Simulation summary

We ran DFT (PBEsol) on hcp Fe and found that its density of states within about 0.2 eV of the Fermi energy is 1.202 states/eV per atom and its average Fermi velocity is 3.758 10⁵ m/s.
When the orthorhombic HfTaSi (010) surface (Amm2) (7.1 Å thick) is calculated with DFT (PBEsol), the density of states within about 0.2 eV of the Fermi energy is 0.853 states/eV per atom.